[DFT-PBEsol] Fe2Co2Al7 in No. 12, (100) face, 8.9 Å thick (remark: doubtful): spin polarisation in the vicinity of the Fermi level = -2.39 %
[rVV10] 2H-niobium diselenide in No. 194, Ta(Nb) defect, 1/8 substitution: length of lattice vector a = 3.507 Å, c = 12.97 Å, mean dopant–neighbour distance over the 6 closest atoms = 2.628 Å, ΔV_atom/V_atom = -0.030 %
[MACE-MPA-0 (machine-learned potential)] CuAu-type NbIr, Ni(Nb) defect, 1/16 substitution: substitution energy = 0.4 eV
[DFT-PBEsol] Ba2SrMnO6 in No. 225: magnetic moment = 0.1 μ_B/atom
[PBEsol+DMFT] kusachiite (copper bismuth oxide), Pb(Bi) defect, 1/8 substitution (remark: not the ground state): maximum dynamically screened moment of a d shell in the paramagnetic state = 0.736 μB, instantaneous d-shell moment (maximum over sites) = 0.910 μB
[r²SCAN+SOC] MgLa2Zn4Si3 in P-4m2, Ni substituting for Zn (site 3 of 3), 25% Ni: DOS near EF (about ±0.4 eV) = 0.343 states/eV per atom
[PET-OMat-S (machine-learned potential)] TiV2Cr in No. 123: average volume per atom = 14 A^3/atom
[DFT-PBEsol] Hf2ZnIn in No. 123, (110) face, 4.3 Å thick: DOS near EF (about ±0.2 eV) = 1.710 states/eV per atom
[DFT-r2SCAN] Au4InSi in No. 2, (100) face, 8.9 Å thick (remark: doubtful: the cells may differ in a second way, such as a distortion that only some of them made, so their differences needn't come from the stated change): E_vac − EF = 4.8 eV
[SOGGA] MnFe2Ni3 in No. 12, (100) face, 14.9 Å thick: E_vac − EF = 4.2 eV
[DFT-r2SCAN] GaAl2As2Sb in No. 44, (010) face, 12.4 Å thick: surface energy per unit area = 0.9 J m⁻²
[DFT-r2SCAN] Hf3Ta2NbC6 in Pmm2: length of lattice vector a = 3.213 Å, cell length b = 4.549 Å, c = 9.645 Å
[DFT-r2SCAN] MnAl2 in No. 70 (remark: doubtful): average volume per atom = 14 A^3/atom
[BEEF-vdW] Zr4GaGeC2 in No. 187: DOS near EF (about ±0.4 eV) = 0.348 states/eV per atom
[vdW-DF-C09] TiV3 in No. 63, (001) face, 4.2 Å thick: computed bandgap energy = 0.0 eV
[WC] PtAg3 in No. 139, (100) face, 4.0 Å thick: E_vac − EF = 4.6 eV